| formula | system | functional | entropy at 298 K and 1 bar relative to the separated reactants [J/(mol K)] | Mo-O distance (additional bond between the two reactants) [Å] | Mo-O Mayer bond order (additional bond between the two reactants) | total Hirshfeld charge on the first reactant's atoms [e] | net spin population on the first reactant's atoms |
|---|---|---|---|---|---|---|---|
| the reactant complex of the gas-phase abstraction Mo((CH3)3CN)2Cl2 + OH → Mo(CH3C(CH2)(CH3)N)((CH3)3CN)Cl2 + H2O | doublet | ωB97X-D3(BJ) | -132.0 | 1.91 | 0.99 | 0.24 | 1.03 |